- antimony triselenide (Pnma), sheet, 1L: PBE+D3(BJ) (remark: doubtful) hole mass (harmonic mean over directions) 0.565 m_e